Crystal  Space group  Case  expt.  Method  Remark  Result
La2Mn2O3Se2  I4/mmm, no. 139  -  -  PBE+U  -  net magnetic moment 0.00 μB per atom
HfO2  P42/nmc  -1.5% biaxial strain in the (001) plane, other dimensions held  -  PBE  doubtful  hole mass (harmonic mean over directions) 1.181 m_e
TiV2NbO8  Cmm2  -1% uniaxial strain along [001]  -  PBEsol  -  net magnetic moment 0.25 μB per atom
rock-salt LaS  Fm-3m, no. 225  (001)-plane biaxial strain: +2%, cell clamped out of plane  -  PET-OMat-S (machine-learned potential)  -  energy relative to the unstrained cell 12.50 meV/atom; mean in-plane stress, positive in tension 3.735 GPa
galena (PbS)  -  -  smallest direct gap = 0.41 eV (rocksalt, 300 K, direct)  GW (G0W0@PBE)  -  calculated smallest direct gap 0.791 eV
Mn2N2Ni3Pd3  P4mm, no. 99  under uniaxial strain of -0.8% in the [001] direction  -  PBE  -  density of states within about 0.2 eV of the Fermi level 0.658 states/eV per atom; spin polarisation near the Fermi level -44.01 %; largest spin moment on one atom 4.167 μB; energy relative to the unstrained cell 0.533 meV/atom; uniaxial stress, positive in tension -1.449 GPa
BaGe2Zr  Pmn21, no. 31  under uniaxial strain of -1% in the [010] direction  -  rSCAN  -  density of states within about 0.2 eV of the Fermi level 0.538 states/eV per atom
CHfN3Zr3  R3m, no. 160  -  -  PBEsol  -  formation energy -1.74 eV per atom
ordered Na0.75Li0.25AlO2  C2, no. 5  with the lattice vectors of LiCu3Al4O8  -  r2SCAN  -  mean electron effective mass 0.46 electron masses
CsCl-type BrTl  Pm-3m, no. 221  -  density = 7.54 g/cm³ (single crystal, 240 K), a = 3.97 Å (cubic)  PBE  -  density 7.095 g/cm³; mean distance to the nearest neighbour 3.509 Å; lattice constant a 4.052 Å; mean distance from the Br site to its 8 nearest neighbours 3.509 Å
SnV3Ge4  P-43m  -  -  MACE-MPA-0 (machine-learned potential)  -  formation energy 0.68 eV per atom
RuPtInSb  Cm  -  -  PBEsol  doubtful: it includes the strain energy of another functional's geometry  formation energy -0.13 eV per atom